Formula; Symmetry; Case; Functional; Remark; Result; measured
monoclinic Ni₂Pd₃; C2/m; -; DFT (r2SCAN); -; "shear modulus G 64 GPa; tensile modulus 170 GPa"; -
Tl2O; Fd-3m; -; DFT (r2SCAN); -; "shear modulus G 14 GPa; tensile modulus 36 GPa"; -
Be2SiSe4; I-42m; -; DFT (r2SCAN); -; enthalpy of formation -0.72 eV atom⁻¹; -
orthorhombic TiGeWO₆; Cmmm; -; HSE06, on the structure from r2SCAN; -; electronic part of the relative permittivity (εel) 8.08; -
tetragonal ordered Mg₀.₂Zn₀.₈O; I4/m; -; DFT (r2SCAN); -; "ρ 6.30 g/cm3; energy relative to the most stable decomposition products 80 meV atom⁻¹; crystal binding energy relative to isolated atoms 4.00 eV atom⁻¹"; -
monoclinic Cs₂SnTe₃; C2/m; -; hybrid DFT (HSE06); -; calculated band gap 1.79 eV; -
orthorhombic SiC; Pnnm; (031) surface plane; DFT (r2SCAN); -; surface energy per unit area 2.68 J/m2; SiC (hexagonal, P63mc): mean surface energy 3 J/m²
cubic IrInAs; F-43m; (210) surface plane; DFT (r2SCAN); perhaps lowered by a distortion; surface energy per unit area 0.60 J/m2; -